According to r2SCAN+U, NiV5(PO4)6 (No. 1) has a bulk over shear modulus of 3.37, a longitudinal sound speed of 7.59 km/s, a transverse sound speed of 3.50 km/s, a mean sound speed of 3.94 km/s, a Debye temperature of 515 K and a minimum lattice thermal conductivity of 1.6 W/(m K).
At the r2SCAN level, Ti2RhGa3 (P63/mmc) (remark: metallic, and in good metals electrons carry most of the heat) shows a bulk over shear modulus of 2.21, a longitudinal sound speed of 5.43 km/s, a transverse sound speed of 2.88 km/s, a mean sound speed of 3.22 km/s, a Debye temperature of 386 K and a minimum lattice thermal conductivity of 1.0 W/(m K).
At the r2SCAN level, chromium nickel boride (Cr2Ni3B6) (No. 38) (remark: metallic, and in good metals electrons carry most of the heat) shows a bulk over shear modulus of 1.62, a longitudinal sound speed of 8.29 km/s, a transverse sound speed of 4.82 km/s, a mean sound speed of 5.35 km/s, a Debye temperature of 801 K and a minimum lattice thermal conductivity of 2.5 W/(m K).
According to r2SCAN, Ba5O(PO4)3 (P63/m) has a bulk over shear modulus of 2.39, a longitudinal sound speed of 4.80 km/s, a transverse sound speed of 2.49 km/s, a mean sound speed of 2.78 km/s, a Debye temperature of 324 K and a minimum lattice thermal conductivity of 0.83 W/(m K).
According to r2SCAN, CsPaTeO6 (No. 74) has a bulk over shear modulus of 1.64, a longitudinal sound speed of 5.34 km/s, a transverse sound speed of 3.10 km/s, a mean sound speed of 3.44 km/s, a Debye temperature of 392 K and a minimum lattice thermal conductivity of 0.94 W/(m K).
At the r2SCAN level, åkermanite-type Sr2CuSi2O7 shows a bulk over shear modulus of 2.20, a longitudinal sound speed of 6.18 km/s, a transverse sound speed of 3.28 km/s, a mean sound speed of 3.67 km/s, a Debye temperature of 454 K and a minimum lattice thermal conductivity of 1.2 W/(m K).
According to r2SCAN, BaRh2(SeO3)4 (No. 13) has a bulk over shear modulus of 2.13, a longitudinal sound speed of 4.43 km/s, a transverse sound speed of 2.38 km/s, a mean sound speed of 2.66 km/s, a Debye temperature of 324 K and a minimum lattice thermal conductivity of 0.86 W/(m K).
At the r2SCAN level, cobalt selenide (Co3Se8) (No. 148) (remark: metallic, and in good metals electrons carry most of the heat) shows a bulk over shear modulus of 1.50, a longitudinal sound speed of 4.78 km/s, a transverse sound speed of 2.84 km/s, a mean sound speed of 3.15 km/s, a Debye temperature of 356 K and a minimum lattice thermal conductivity of 0.84 W/(m K).
According to r2SCAN+U, barium chromium oxide (Ba3Cr2O6) (No. 167) has a bulk over shear modulus of 2.15, a longitudinal sound speed of 5.44 km/s, a transverse sound speed of 2.91 km/s, a mean sound speed of 3.25 km/s, a Debye temperature of 395 K and a minimum lattice thermal conductivity of 1.0 W/(m K).
According to r2SCAN+rVV10, calcium aluminum antimonide (Ca3Al2Sb4) (No. 15) has a bulk over shear modulus of 1.74, a longitudinal sound speed of 4.25 km/s, a transverse sound speed of 2.43 km/s, a mean sound speed of 2.70 km/s, a Debye temperature of 260 K and a minimum lattice thermal conductivity of 0.53 W/(m K).
According to r2SCAN+rVV10, Nb2SiTe4 (No. 14) has a bulk over shear modulus of 1.46, a longitudinal sound speed of 3.42 km/s, a transverse sound speed of 2.05 km/s, a mean sound speed of 2.27 km/s, a Debye temperature of 228 K and a minimum lattice thermal conductivity of 0.48 W/(m K).
At the r2SCAN+U level, nickel chromium oxide (NiCr2O4) (No. 141) shows a bulk over shear modulus of 3.00, a longitudinal sound speed of 7.29 km/s, a transverse sound speed of 3.50 km/s, a mean sound speed of 3.94 km/s, a Debye temperature of 538 K and a minimum lattice thermal conductivity of 1.7 W/(m K).